lanthanum osmium iridium boride La2Os2Ir3B4 [Fmmm, #69] by PBE → ρ 13.18 g cm⁻³, cohesive energy per atom 7.16 eV atom⁻¹, DOS at the Fermi level 0.50 per eV per atom
thallium gallium chromium oxide TlGaCr2O8 [C2/m, #12] by r2SCAN → ρ 4.61 g cm⁻³, energy above the convex hull of competing phases -29 meV atom⁻¹, cohesive energy per atom 4.67 eV atom⁻¹
titanium mercury thallium nitride Ti6HgTlN2 [Fm-3m, #225] by r2SCAN → ρ 8.19 g cm⁻³, energy above the convex hull of competing phases 12 meV atom⁻¹, cohesive energy per atom 4.94 eV atom⁻¹, DOS at the Fermi level 0.44 per eV per atom
cubic tungsten carbide, no spin by PBE → ρ 15.48 g cm⁻³, cohesive energy per atom 7.83 eV atom⁻¹, DOS at the Fermi level 0.53 per eV per atom; vs measured: WC (hexagonal, P-6m2): density = 15.8 g/cm³ (X-ray density), cohesive energy = 8.31 eV per atom (atomization energy from thermochemical data at 298 K)